Calculated properties

| Compound | Case | Functional | Remark | d(Al–C) [Å] | Minimum bond distance r_min(Al–Cl) [Å] | Maximum Al–Cl bond length [Å] | d(Al–Si_surf) [Å] | Height above the topmost non-hydrogen atom of the adsorbate-free surface [Å] |
|---|---|---|---|---|---|---|---|---|
| clean Si(100)-p(2×2) surface with asymmetric dimers | Al atom (bonded to C and 2 Cl, and to Si of the surface) of intact adsorbed AlMeCl2, adsorbate coverage of 0.85 per nm² | r²SCAN+rVV10 | at best metastable, as a reacted form is lower | 1.93 | 2.33 | 2.37 | 2.43 | 1.9 |